Calculated properties

Nb4AlB [P4/mcc, No. 124], (101) face, d_slab = 7.7 Å by WC (remark: doubtful: it includes the strain energy of another functional's geometry) → surface energy 2.80 J/m2
Pd6InSb [P-6m2] by MACE-MPA-0 (machine-learned potential) → volume 16.6 Å³/atom
PtCu2Al [C2/m, No. 12], neutral copper-on-platinum antisite (CuPt), supercell size: 36 atoms, reference: pure elements by PET-MAD-S 1.6 (machine-learned potential) → formation energy 1.25 eV
MgZr2Pt2 [P4/mbm], neutral Zr vacancy, 30-atom cell by HSE12 → density of states within about 0.4 eV of the Fermi level 0.530 states/eV per atom
PrZn3P3 [P63/mmc, No. 194], gallium dopant on a zinc site (GaZn) (3-fold site), sublattice concentration 1/18 by HSE06 (remark: doubtful: it includes the strain energy of another functional's geometry) → substitution energy -5.33 eV
SrRu2Ge2 [I4/mmm, No. 139], (100) face, d_slab = 8.6 Å by r2SCAN → surface energy 1.70 J/m2
Ta2O5 [Cmmm], Au substituting for Ta, 1 in 8 by TM → substitution energy 12.20 eV
Hf3S2Se3Te [Cm, No. 8], neutral tellurium interstitial (Te_{i}), supercell size: 27 atoms, reference: pure elements by N12 (remark: doubtful: it includes the strain energy of another functional's geometry) → formation energy 2.02 eV